Calculations on TiSiC2 (R3m) ((0001)-plane biaxial strain: +2%) with GW (G0W0 from PBE) yield a computed minimum vertical band gap of 2.010 eV.